Computed values

Compound & System & Method & Remark & Result \\
\hline
silicon substituting for hafnium near the interface of amorphous HfO2 on amorphous SiO2 & site in the amorphous HfO2 film, 0.3 Å off interface 2, CN = 7 (O) & TASK & one site in one model; a metastable level in HSE06; the glass itself may hold the carrier; not converged with the cell's size; the same calculation in HSE06 missed its lab check & Et − Ev (0/-1), a-HfO2 4.90 eV; Et − Ev (-1/-2), a-HfO2 4.83 eV \\
missing O atom near the interface of amorphous HfO2 with amorphous Al2O3 & 0.9 Å from interface 1 on the amorphous HfO2 side & HISS & one site in one model; a metastable level in HSE06; a nearby site is lower; a lower state of another sort isn't counted; the same calculation in HSE06 missed its lab check & Et − Ev (+1/0), a-HfO2 3.80 eV \\
In_As point defect near the HfO2/In-terminated InAs(001) heterointerface & 1.1 Å into the InAs from interface 2, the lower cation-terminated (001) face of InAs against HfO2, at a site bonded to 4 In & HSE06 & one site in one model; one charge is only metastable; this method missed its lab check & Et − Ev (-1/-2), a-HfO2 2.89 eV; E_CBM(a-HfO2) − ε(-1/-2) 2.66 eV \\